Computed values

Calculations on a Hf dopant on a Zr site in CuPd₉Zr₂ (space group P4/mmm, tetragonal) (site fraction 1/4) with PET-OMat-S (machine-learned potential) yield a substitution energy of -0.19 eV.